DFT results

[DFT (r2SCAN)] La2Ag3Zn4In [#115]: electron occupation of the 5d subshell per lanthanum atom = 2.4, E_F-referenced center of mass of the occupied La 5d partial DOS = -1.95 eV, electron occupation of the 4f subshell per lanthanum atom = 0.2, E_F-referenced center of mass of the occupied La 4f partial DOS = -1.40 eV, electron occupation of the 4d subshell per silver atom = 9.8, E_F-referenced center of mass of the occupied Ag 4d partial DOS = -5.17 eV